DFT results

At the PBEsol on HSE06 geometries level, Cr on Zr's site in monoclinic ZrO2 (P21/c) (charge -1, spin 3/2, about C1 symmetry, nucleus: Zr with 7 O at 2.05 to 2.27 Å, 3.12 Å from the atom with the most spin) (remark: not checked against measurements) shows a quadrupole coupling eQVzz/h of ⁹¹Zr of -22.7 MHz.